First-principles data

AgTlTe (space group P4/nmm, No. 129) / rMS-RPBEl (remark: doubtful: it includes the strain energy of another functional's geometry) / energy relative to the Pnma structure -3.99 meV/atom
WP (tungsten monophosphide) (space group P6$_{3}$/mmc, No. 194), from an initial WZ structure / rSCAN (remark: doubtful: it includes the strain energy of another functional's geometry) / energy relative to the Pnma structure 650.6 meV/atom
cassiterite (tin(IV) oxide) / LDA (remark: doubtful: it includes the strain energy of another functional's geometry) / energy relative to the Pnma structure -139.7 meV/atom
CaH$_{2}$ (calcium dihydride) (space group Fm$\bar{3}$m, No. 225) / HSE12 (remark: doubtful: it includes the strain energy of another functional's geometry) / energy relative to the Pnma structure 20.05 meV/atom